Computed values

monoclinic Sr2PbSnO6 (C2/m) by SevenNet-0+D3(BJ) (machine-learned potential) → bulk modulus K 127 GPa
cubic Co2CrGa (Fm-3m) by MACE-MPA-0 (machine-learned potential) → bulk modulus K 173 GPa
monoclinic ordered Ta0.5Nb0.5W (C2/m), C2/m order with 67% unlike pairs by PET-OMAD-S (machine-learned potential) → bulk modulus K 222 GPa
WP (I41md) by r²SCAN → bulk modulus K 253 GPa
trigonal zirconium ditelluride (P-3m1), at 3 GPa by PBE+D3(BJ) → bulk modulus K 53 GPa
monoclinic ordered Cd0.8Hg0.2Se (Cm) by MACE-MPA-0+D3(BJ) (machine-learned potential) → bulk modulus K 44 GPa
trigonal ordered SbTe0.5Se0.5 (P3m1) by PBE+D3(BJ) → bulk modulus K 44 GPa
monoclinic Ga4Al2P5Sb (Pm) by PBEsol → bulk modulus K 77 GPa